Calculated properties

| Formula | Symmetry | System | Method | Result |
|---|---|---|---|---|
| Ba2 O6 Y1 Zr1 | No. 12 | - | DFT-r2SCAN | volume 15.9 Å^3/atom |
| Co1 Fe1 Se1 | No. 164 | - | DFT (LDA) | formation energy from the elements -0.05 eV atom⁻¹ |
| C3 Mo1 Ta1 Ti1 | No. 156 | under 4 GPa | DFT (LDA) | mean density of states in a window of roughly ±0.2 eV centred on E_F 0.399 states/eV per atom |
| AgCo4Ni3 | P3m1 | - | DFT-r2SCAN | formation energy from the elements 0.13 eV atom⁻¹ |
| NaCaYF6 | P3 | - | DFT-r2SCAN | electron effective mass 0.61 m₀ |
| Cu1 H3 K1 | No. 139 | - | DFT-PBEsol | softest optical mode frequency at q = 0 (negative if unstable) 78.42 cm^-1 |
| Cr1 Ir6 Mo1 | No. 123 | - | DFT-PBEsol | volume 13.9 Å^3/atom |
| Ge1 O8 Sn3 | No. 21 | - | DFT-PBEsol | B_0 158 GPa |
| Hg2 Mg2 S1 Te3 | No. 47 | - | GAM | mean density of states in a window of roughly ±0.2 eV centred on E_F 0.318 states/eV per atom |
| Bi1 Nb2 O10 Ta1 | No. 8 | under 8 GPa | r²SCAN0 | calculated smallest valence-to-conduction band gap at the same k-point 3.888 eV |
| Co1 In1 O6 Sr1 | No. 163 | - | DFT-PBEsol | volume 13.8 Å^3/atom |
| In3AlP3Bi | Pm | - | DFT-PBEsol | volume 26.8 Å^3/atom |
| HgGa4As4Se | R3m | - | DFT-PBEsol | volume 23.7 Å^3/atom |
| Y2AuPd3 | P4mm | +1.5% uniaxial strain along [100], other dimensions held | PET-OMat-S (machine-learned potential) | E(ε) − E(0) 1.474 meV/atom; axial stress under uniaxial loading (tensile positive) 1.569 GPa |
| In2GaPAs2 | Imm2 | - | DFT-r2SCAN | calculated band-gap energy 0.47 eV |
| ReF6 | R-3 | - | DFT (LDA) | net spin moment 0.14 Bohr magnetons per atom |